{"formula": "bare h-La2O3(0001)", "case": "C atom (bonded to 3 H and N; one of 8 alike) of intact adsorbed Hf(NMe2)4, at a coverage of 0.83/nm²", "xc": "r²SCAN+rVV10", "shortest C–H bond length [Å]": 1.09, "longest C–H bond length [Å]": 1.10, "d(C–N) [Å]": 1.45, "z − z(top heavy atom of the adsorbate-free surface) [Å]": 2.7}
{"formula": "bare NiO(100)", "case": "reaction Ni(tfac)2* + 2 H* (on O) → Ni vacancy holding 2 H + Ni(tfac)2(g) (tfac = trifluoroacetylacetonate) at a top Ni atom (originally bonded to 5 O), 1.38 nm² cell", "xc": "RPBE//r²SCAN+rVV10", "remark": "not checked against measurements; another spin state is close in energy; crowded by its periodic images", "E_des of the etch product [eV]": -1.17}
{"formula": "Pca2₁ ZrO2 with Sc on 3.12% and V on 3.12% of the cation sites", "case": "σ = 0, Zr30ScVO64 SQS (one configuration), homogeneous P reversal through P4_2/nmc", "xc": "r²SCAN", "remark": "not checked against measurements; probably an upper bound", "polarization switching barrier [meV per formula unit]": 24.3}
{"formula": "tantalum(III) nitride (TaN)", "sg": "P-62m", "case": "bromine diffusing interstitially, Br substitutional on a N site by kick-out in the ground state, highest saddle of [001] migration, Br coordinated by 5 Ta + 6 N, host N atoms off their lattice sites", "xc": "r²SCAN", "minimum Br-Ta distance [Å]": 2.32, "minimum Br-N distance [Å]": 2.72, "off-centre distance of bromine from the closest ideal nitrogen site (vacated) [Å]": 0.19}
{"formula": "Si(111):Cl with a single Cl on every topmost Si atom", "case": "O atom (in O2Ru; bonded to Ru, and to Si of the surface) of reacted RuO4 (split into ClO2Ru (with Cl from the slab, on Si) and 2 × O (on Si)), at a coverage of 0.87/nm²", "xc": "PBEsol ΔSCF on r²SCAN+rVV10 geometries", "remark": "its lab check passed, but had no case like this; other products may be lower; less sure, as electrons probably drifted into a level that the hole pulls down", "BE(O 1s) relative to E_vac of the surface prior to adsorption (single-line experimental calibration) [eV]": 536.63}
{"formula": "bond-breaking step N2O* → NO* + N* on chlorine-precovered rhodium (111), 6.0 Cl nm⁻²", "case": "1.01 nm² of surface per periodic cell", "xc": "optB88-vdW//rev-vdW-DF2", "remark": "not checked against measurements", "ΔE_rxn (species adsorbed separately) [eV]": -0.91}
{"formula": "a-InGaZnO (In:Ga:Zn = 4:1:1)", "case": "In atom (bonded to 6 O; 3.92 Å from the defect) at an O vacancy (charge 0; the missing O was bonded to 2 In, 1 Ga and 1 Zn; nearest metals Zn at 1.7 Å, Ga at 2.0 Å, In at 2.4 Å, In at 2.6 Å and Ga at 3.2 Å)", "xc": "LAK on r²SCAN geometries", "remark": "such values missed their lab check, which had only other elements; a learned potential made the glass", "quadrupole coupling constant C_Q of ¹¹⁵In [MHz]": 135}
{"formula": "the reaction HCOOH* + Cl* → HCOO* + HCl* on Ir(111) precovered with 7.8 Cl per nm²", "case": "1.03 nm² cell", "xc": "r²SCAN+rVV10//rev-vdW-DF2", "remark": "the same calculation in rev-vdW-DF2 missed its lab check on clean surfaces' barriers; the search may have missed a lower arrangement of the layer", "activation energy E_a (reference: reactants adsorbed separately) [eV]": 0.52, "reverse E_a relative to isolated adsorbed products [eV]": 0.47}
{"formula": "the reactant complex of the gas-phase oxidative addition IrCp + NH3 → IrH(NH2)Cp", "case": "triplet", "xc": "ωB97X-D3(BJ)", "molar entropy at 298 K and 1 bar referenced to the isolated reactants [J/(mol K)]": -145.8, "overall charge on the first reactant's atoms by Hirshfeld (stockholder) partitioning [e]": -0.27, "fragment spin population of reactant 1": 1.92}
{"formula": "α-cristobalite SiO2(101) with 4.9 single silanols per nm², after adding 2.5 HCl per nm²", "case": "one impact of a neutral 50 eV Ar atom, incident along the normal, aimed at a point 0.1 Å from the highest Si atom, on a line that passes 1.16 Å from H 0.5 Å above the top and 0.81 Å from O 0.1 Å below the top, slab at 0 K, depths below the host's highest atom, negative above it", "xc": "r²SCAN molecular dynamics", "remark": "one trajectory, not a mean", "substrate kinetic energy E_k at 0.8 fs [eV]": 0.00, "substrate kinetic energy E_k at 5 fs [eV]": 0.00, "substrate kinetic energy E_k at 9.2 fs [eV]": 0.00, "substrate kinetic energy E_k at 13.4 fs [eV]": 0.04, "substrate kinetic energy E_k at 17.6 fs [eV]": 1.29, "substrate kinetic energy E_k at 20.3 fs [eV]": 5.19}
{"formula": "a-InZnO (In:Zn = 1:2)", "case": "Zn atom (neighbours O at 1.94, 1.96 and 2.03 Å; H at 1.66 Å; nearest metal Zn at 2.95 Å; 1.66 Å from the defect) at an O vacancy holding one H (charge +1; as H on metal; the missing O was bonded to 4 Zn; nearest metals Zn at 1.8 Å, Zn at 1.8 Å, Zn at 2.0 Å, Zn at 2.4 Å and Zn at 3.1 Å)", "xc": "LAK on r²SCAN geometries", "remark": "such values missed their lab check; a learned potential made the glass", "C_Q(⁶⁷Zn) [MHz]": -13.5, "quadrupolar asymmetry parameter η_Q": 0.79}
{"formula": "gas-phase dissociative ionization e⁻ + SbH2(OtBu) → SbH(OtBu) + H⁺ + 2 e⁻", "xc": "CCSD(T)//ωB97X-D3(BJ)", "remark": "not checked against measurements", "0 K thermochemical threshold energy [eV]": 16.31}
{"formula": "Cl-modified Al(100) (0.8 Cl nm⁻² added to the bare surface)", "case": "recoil ejection of Cl from the surface, topmost Cl, bonded to 2 Al atoms of the slab, initial velocity along the outward normal, 1.27 nm² supercell, T = 0 K", "xc": "r²SCAN molecular dynamics", "remark": "not checked against measurements", "estimated residual outward kinetic energy of Cl after escape, for a recoil energy of 5.101 eV [eV]": 1.40}
{"formula": "a-InGaZnO (In:Ga:Zn = 5:1:3)", "case": "Zn atom (bonded to 5 O; 3.98 Å from the defect) at an O vacancy (charge 0; the missing O was bonded to 2 In and 2 Zn; nearest metals Zn at 1.6 Å, Zn at 1.7 Å, In at 2.0 Å, In at 2.3 Å and Ga at 3.3 Å)", "xc": "HSE06 on r²SCAN geometries", "remark": "such values missed their lab check; a learned potential made the glass; the structure isn't a minimum in HSE06", "C_Q(⁶⁷Zn) [MHz]": -20.9}
{"formula": "Cu_6 cluster on the clean m-WO3(001) surface", "case": "without surface reaction", "xc": "HSE06+D3(BJ)//r²SCAN+rVV10", "remark": "the same calculation in r2SCAN+rVV10 missed its lab check; the program warned about an electronic state; the flat form isn't level", "E(heaped or upright) − E(flat-lying) [eV]": -0.85}
{"formula": "hafnium zirconate (HfZrO4)", "sg": "Pc", "case": "hydrogen–tantalum complex (H_i–Ta_Hf), spin-polarized, total moment 0 μB at charge state +2 and 1 μB at charge state +1", "xc": "HSE", "remark": "one charge is never the lowest (negative U); the pair isn't bound at some charges; the host also self-traps holes; such values missed their lab check", "free-to-bound emission linewidth at 0 K (hole capture in charge state +1) [eV]": 0.55}
{"formula": "magnesium- and titanium-codoped wurtzite AlN, with 16.7% and 16.7% of cation sites occupied, respectively", "case": "(0001) film, 0% biaxial strain, Al32Mg8Ti8N48 SQS cell, homogeneous polarization switching via the h-BN-like structure", "xc": "GGA-PBEsol", "remark": "not checked against measurements", "polarization switching barrier [meV per formula unit]": 220.0, "energy difference between the reversed and initial states at fixed dopant positions [meV per formula unit]": -1.4, "P_s along c (ΔP/2) [μC/cm²]": 123.2}
{"formula": "short-circuited W(110)/wurtzite AlN(0001)/W(110) capacitor", "case": "8 cation planes thick, bcc W strained to fit the film, abrupt single-domain model, polarized from bottom to top, with one N vacancy in the layer of cation plane 7 from the bottom, one per 42 Å², neutral cell", "xc": "RPBE on r²SCAN+rVV10 geometries", "remark": "not checked against measurements", "defect formation energy of the vacancy (chemical potential from N2 at 0 K, no correction applied) [eV]": 4.09}
{"formula": "gas-phase oxidative addition of H2S to PtCl2(CO) to form PtH(SH)Cl2(CO)", "xc": "PBE0-D3(BJ)//ωB97X-D3(BJ)", "remark": "the same calculation in ωB97M-V missed its lab check on activation energies; the saddle lies below the product", "enthalpic barrier at 298 K from infinitely separated reactants along the singlet reaction path [kJ mol⁻¹]": -28.8}
{"formula": "surface reaction TiF4(ads) + SiH3(ads) → TiF3(ads) + SiH3F(ads) on Si/Ti-terminated Ti5Si3(0001)", "xc": "RPBE//rev-vdW-DF2", "remark": "this method puts whole depositions too far uphill; the program warned about an electronic state", "ΔE_rxn (species adsorbed separately) [eV]": -0.33}
{"formula": "bare monoclinic ZrO2(001)", "case": "ordered monolayer of the phosphonic acid C4H11O3P (R-PO(OH)2 → RPO3H* + H*, R = butyl, H* on a surface anion), 3.73 molecules per nm², 1 per cell", "xc": "rev-vdW-DF2", "n(gauche) for the tail bonds [per cell]": 0, "⟨N_bonds⟩ (molecule–surface) [per molecule]": 3, "mean bond length between adsorbate O and surface Zr [Å]": 2.27}
{"formula": "Zr at the Σ9 (111)/(-1-15)[1-10] asymmetric tilt grain boundary in fcc Cu", "case": "one solute atom per 1.00 nm²", "xc": "RPBE", "remark": "only its sign in r2SCAN was checked against measurements", "solute-induced change in the work of separation per solute atom in the Rice-Wang model, solute staying where cleavage leaves it (negative = embrittling) [eV]": 0.68}
{"formula": "gas-phase dissociative electron attachment e⁻ + SiMe3(StBu) → SiMe3 + StBu⁻", "xc": "CCSD(T)//ωB97X-D3(BJ)", "remark": "not checked against measurements", "0 K thermochemical threshold energy [eV]": 1.80}
{"formula": "short-circuited IrO2(100)/Hf0.5Zr0.5O2(001)/IrO2(100) capacitor with a polar Pca2_1 film and O-terminated electrodes", "case": "8 cation planes thick, ordered alloy, rutile IrO2 strained to fit the film, abrupt single-domain model, polarization counted from cubic fluorite, with 1 O added for each outermost cation at its top interface, at the bottom electrode", "xc": "r²SCAN+rVV10", "remark": "this method missed its lab check; carriers spilled into the film in r2SCAN+rVV10, so barriers and fields reflect a pinned band edge, not the interface; includes any change in the interface's bonding", "n-type SBH difference between polarization states (away from minus toward the electrode) [eV]": 1.90, "effective screening length [Å]": 0.180}
{"formula": "O vacancy with 2 N in place of 2 O beside it near the interface of amorphous SiO2 on β-Ga2O3(-201)", "case": "1.0 Å from interface 1 on the β-Ga2O3 side", "xc": "HSE", "remark": "one site in one model; shallow levels aren't counted; probably a metastable form; a more oxidized form may be more stable", "favoured charge state q at E_F = E_VBM of β-Ga2O3 [e]": 4}
{"formula": "bulk SnF4", "sg": "I4/mmm", "case": "etch reaction SnF4(s) + CO(g) → SnF4(CO)(g)", "xc": "r²SCAN+rVV10", "overall reaction energy, normalized per atom removed [eV]": 1.78}
{"formula": "gas-phase exchange Cu(iPr-amd) + TiCl4 = CuCl + Ti(iPr-amd)Cl3", "case": "iPr-amd: N,N'-diisopropylacetamidinate", "xc": "ωB97M-V//ωB97X-D3(BJ)", "remark": "not checked against measurements", "enthalpy of reaction at 298 K [kJ mol⁻¹]": -81.1, "reaction Gibbs free energy (T = 100 °C, p = 1 bar) [kJ mol⁻¹]": -76.6, "reaction Gibbs free energy (T = 200 °C, p = 1 bar) [kJ mol⁻¹]": -75.3, "reaction Gibbs free energy (T = 300 °C, p = 1 bar) [kJ mol⁻¹]": -74.2, "reaction Gibbs free energy (T = 400 °C, p = 1 bar) [kJ mol⁻¹]": -73.0}
{"formula": "Si4O5N2 on Si(001)", "case": "Si atom (bonded to 1 H at 1.67 Å and 4 Si at 2.34 to 2.47 Å; bonded to the added H; 6.5 Å into the Si from the interface) at interstitial H (charge -1; 7.4 Å into the Si from the interface) in a stack", "xc": "r²SCAN ΔSCF on HSE06 geometries", "remark": "atoms' shifts narrowly missed their lab check; one small model of the interface; the frozen core made Si's shifts 12% too large in test molecules", "Si 2p binding energy shift with respect to the same atom without the defect [eV]": -0.46}
{"formula": "substitutional B on the Ru site in amorphous Ru37Ta37N26", "case": "site-averaged", "xc": "RPBE on r²SCAN geometries", "remark": "not checked against measurements; a learned potential made the glass; only 1 site gave a value; sites were chosen for an easy hop of the host's atom", "E_b(solute–V_Ru), neighbouring pair, positive for attraction [eV]": 0.52, "excess activation energy of vacancy-mediated hopping over Ru's own (hop barrier difference less vacancy binding) [eV]": -1.04}
{"formula": "rock salt AlN with Be on 16.7% of the cation sites and Si on 16.7% of the cation sites", "case": "stress-free, one quasi-random Al32Be8Si8N48 cell", "xc": "r²SCAN+rVV10", "mean net Bader charge of Al [e]": 2.55, "mean net Bader charge of Si [e]": 3.18, "mean net Bader charge of Be [e]": 1.75, "mean net Bader charge of N [e]": -2.52}
{"formula": "gas-phase ligand exchange PtH2(MeCp)(CH3) + BH3 → PtH3(MeCp) + BH2CH3", "xc": "transition-state theory with Eckart tunneling on PBE0-D3(BJ)//ωB97X-D3(BJ)", "remark": "not checked against measurements", "base-10 logarithm of the limiting high-pressure rate constant k_∞ in cm³ molecule⁻¹ s⁻¹ at 100 °C": -20.7, "base-10 logarithm of the limiting high-pressure rate constant k_∞ in cm³ molecule⁻¹ s⁻¹ at 200 °C": -19.1, "base-10 logarithm of the limiting high-pressure rate constant k_∞ in cm³ molecule⁻¹ s⁻¹ at 300 °C": -18.1, "base-10 logarithm of the limiting high-pressure rate constant k_∞ in cm³ molecule⁻¹ s⁻¹ at 400 °C": -17.3}
{"formula": "CdTe (F-43m) with Al on 3.12% of the Cd sites (4.5×10²⁰ cm⁻³)", "case": "periodic array of neutral dopants, at the undoped r2SCAN+rVV10 lattice, no spin-orbit coupling", "xc": "r²SCAN", "remark": "the same calculation in HSE06 missed its lab check; the sampled k-points may miss some valleys", "E_F − E_VBM [eV]": 2.175, "increase in the optical absorption threshold energy [eV]": 1.073, "optical (conductivity) effective mass of electrons [m₀]": 0.369, "unscreened plasma frequency [eV]": 1.30}